Computed values

## Al₃Nb (I4/mmm), tin diffusing by the vacancy mechanism, Al sublattice, paired with V_Al, rich limits at the elemental references or the onset of spontaneous vacancy formation, other compounds not considered
r2SCAN meta-GGA results
remark: this method missed its lab check; diffusion in real samples may be far faster
Nb-rich activation energy for diffusion via equilibrium vacancies: 2.49 eV
Al-rich activation energy for diffusion via equilibrium vacancies: 3.13 eV